Simulation summary

compound & system & theory & remark & result \\
\hline
Si(001)-2×1, otherwise covered with H, at +3.0% in-plane strain & reaction Cl* + H* → HCl(g) (recombinative desorption) with one atom from each of two neighbouring top atoms that aren't dimerised (SiH-Cl and SiH-H), surface supercell of 2.51 nm² & r2SCAN+rVV10 & - & TS distance between the Cl and H atoms that become bonded 1.91 Å; d(Si–H) at the TS (bond cleaved) 1.72 Å; d(Si–Cl) at the TS (bond cleaved) 3.15 Å; lower bound on the size of the imaginary frequency along the reaction coordinate at the TS 638 cm^-1 \\
pristine anatase TiO2(101) & etch step HCl(g) → Cl (on 1 Ti) + H (on 1 O) (HCl splitting its H-Cl bond, starting over Ti and O), cell area 1.16 nm² & r2SCAN+rVV10 & - & r(Cl-H) at the TS, bond broken 1.43 Å; lower bound on the barrier's imaginary frequency along the reaction coordinate at the transition state 281 cm^-1 \\
otherwise clean Si(001)-2×1, with its top three layers of Ge & reaction Cl* + H* → HCl(g) (recombinative desorption) at the two atoms of one dimer (Ge-Cl and Ge-H), surface supercell of 2.36 nm² & r2SCAN+rVV10 & - & TS distance between the Cl and H atoms that become bonded 1.41 Å; d(Ge–H) at the TS (bond cleaved) 2.13 Å; d(Ge–Cl) at the TS (bond cleaved) 2.67 Å; lower bound on the size of the imaginary frequency along the reaction coordinate at the TS 133 cm^-1 \\
otherwise clean Si(001)-2×1 with one Sb atom as the first atom's dimer partner & reaction Cl* + H* → HCl(g) (recombinative desorption) at neighbouring atoms of two dimers in one row (Si-Cl and Si-H), surface supercell of 2.36 nm² & r2SCAN+rVV10 & the saddle may be that of another motion & TS distance between the Cl and H atoms that become bonded 1.34 Å; d(Si–H) at the TS (bond cleaved) 2.25 Å; d(Si–Cl) at the TS (bond cleaved) 3.36 Å; lower bound on the size of the imaginary frequency along the reaction coordinate at the TS 46 cm^-1 \\